First-principles data

| compound | space group | case | functional | result | measured |
|---|---|---|---|---|---|
| smithsonite (ZnCO3) | - | +0.5% (0001) biaxial strain | DFT (PBEsol) | wavenumber of the lowest-lying optical phonon at the Brillouin zone centre (negative if imaginary) 149.0 1/cm; direction-averaged optical dielectric constant 3.489; directionally averaged long-wavelength refractive index 1.868; Δn (n_e − n_o) -0.260 | unstrained ZnCO3 (R-3c): refractive index 1.7; unstrained ZnCO3 (smithsonite, R-3c): size of the birefringence 0.23 (at 589 nm) |
| B2AsSb | P3m1 | -1.6% biaxial strain in the (0001) plane | PET-OMAD-S (machine-learned potential) | wavenumber of the lowest-lying optical phonon at the Brillouin zone centre (negative if imaginary) 94.29 1/cm | - |